formula; case; method; remark; ΔEel for the reaction [eV]; Gibbs free energy of reaction at 200 °C and 1 bar partial pressure of each gas [eV]; Gibbs free energy of reaction at 300 °C and 1 bar partial pressure of each gas [eV]; Gibbs free energy of reaction at 400 °C and 1 bar partial pressure of each gas [eV]
the reaction Ru(CH2CHCHCH2)(PhEt)(g) + 8 H2O(g) → Ru(s) + PhEt(g) + 4 CO2(g) + 11 H2(g); PhEt: ethylbenzene; optB88-vdW//rev-vdW-DF2; this method missed its lab check, putting depositions too far uphill; 1.88; -3.78; -4.56; -5.36
reaction Mo(CH2CHCH2)Cp(CO)2(g) + 5 NH3(g) → Mo(s) + CH2CCH2(g) + 5 HCN(g) + 2 CO(g) + 8 H2(g); -; optB88-vdW//rev-vdW-DF2; this method missed its lab check, putting depositions too far uphill; 13.17; 4.44; 3.05; 1.64
reaction of RhH(CO)₄(g) with 2 O₂(g) to give Rh(s), 4 CO₂(g) and 1/2 H₂(g); -; r2SCAN+rVV10//rev-vdW-DF2; this method missed its lab check, putting depositions too far uphill; -10.47; -10.81; -10.90; -10.99
reaction Ir(acac)(CO)2(g) + 3 HCOOH(g) → Ir(s) + 10 CO(g) + 13/2 H2(g); acac: acetylacetonate; optB88-vdW//rev-vdW-DF2; this method missed its lab check, putting depositions too far uphill; 11.29; 1.08; -0.65; -2.40